Calculated properties

At the HSE06 ΔSCF on r2SCAN+rVV10 geometries level, a surface Hf atom (bonded to 6 O, and to F of the adsorbate; 3.1 Å below the adsorbate-free surface's top heavy atom) beside reacted CF2 (turned into CHF2 (with H from the slab, on Hf and O)) on amorphous HfO2 with 6.7 OH per nm² (coverage 0.84 per nm²) (remark: its lab check passed, but had no case like this; one small patch, and a learned potential made the glass; its calibration, in a metal, may not carry over; other products may be lower; less sure for a transition metal in a compound) shows a Hf 4f7/2 binding energy (referenced to the vacuum level of the adsorbate-free surface, calibrated to one measured line) of 21.16 eV.